First-principles data

Within r2SCAN meta-GGA, the (001) surface of SrAgBi [Pnma] (12.7 Å film) (remark: doubtful: it includes the strain energy of another functional's geometry) is found to have an E_surf of 0.8 J/m^2.
Sb substituting for Se in Al4C2SSe [I-4] (1 in 8) was studied in DFT-LDA (remark: doubtful: it includes the strain energy of another functional's geometry), where its substitution energy E_sub equals 3.6 eV.